{"formula": "amorphous ternary oxide containing indium and zinc in a mole ratio of 2 to 1", "case": "O atom (bonded to 4 In; 2.94 Å from the defect) at an O vacancy (charge 0; the missing O was bonded to 3 In; nearest metals In at 1.6 Å, In at 2.0 Å, In at 2.4 Å, Zn at 3.1 Å and In at 3.5 Å)", "xc": "LAK on r2SCAN geometries", "remark": "such values missed their lab check; a learned potential made the glass", "NQCC C_Q for ¹⁷O [MHz]": 1.90}
{"formula": "hydroxylated monoclinic ZrO₂(-111) slab carrying 4.5 bridging OH groups per square nanometer", "case": "band of the Hf-Cl stretch of Cl bonded to Hf (one mode per cell) at the reacting site before the step O-HfCl3* + H2O → O-HfCl2(OH)* + HCl (earlier: HfCl4 binds at O-H and loses Cl as HCl), slab model with a cell area of 1.3 nm²", "xc": "rev-vdW-DF2", "mean length of the bonds involved in the stretch [angstrom]": 2.390}